First-principles data

Compound	Case	Method	Remark	Result
SiH3N(CH3)2 adsorbed on Si-terminated ZrSi2(021) (axes c < a < b)	-	optB88-vdW//rev-vdW-DF2	the same calculation in rev-vdW-DF2 missed its lab check	adsorption energy (negative if bound) -1.03 eV; formation energy (against CH4(g), NH3(g), SiH4(g) and H2(g)) 0.55 eV
(010)-oriented β-Ga2O3 with a hydroxylated surface, 5.8 terminal and 5.8 bridge-bonded OH per nm²	reaction OH* + EtSH → SEt* + H2O (surface group's replacement), 1.37 nm² cell	r²SCAN+rVV10	not checked against measurements	adsorption energy before reaction (negative if bound) -0.82 eV; reaction energy (from the separated reactants to the separated products) -0.19 eV; reaction energy (from the separated reactants to the separated products, at the best site found) -0.30 eV; reaction energy (from the separated reactants to the adsorbed products, before desorption) -0.81 eV; desorption energy of the gaseous product 0.62 eV
hydroxylated (101) face of α-cristobalite (SiO2) bearing 4.9 Q³ silanols per nm²	etch step (*O)SiF3 + H2(g) → *OH + SiHF3(g) (H2 breaking the last Si-O back bond; once the site has reacted with 2 HF), 1.63 nm² cell	r²SCAN+rVV10	-	zero-point correction to the activation barrier (from the adsorbed state) 0.11 eV; zero-point correction to the transition-state energy (relative to the separated reactants) 0.15 eV; zero-point correction to the adsorption energy before reaction 0.04 eV; zero-point correction to the reaction energy (from the separated reactants to the separated products) 0.21 eV
Al0.5Ga0.5N grown pseudomorphically on GaN(0001)	N atom (bonded to 4 Ga at 1.94 to 1.96 Å; 6.1 Å into the GaN from the interface at the N face (000-1) of GaN) in a stack	HSE06 ΔSCF	atoms' shifts narrowly missed their lab check; one small model of the interface; the alloy is an ordered stand-in	core-level N 1s binding-energy shift (relative to the mean line inside the GaN) 0.00 eV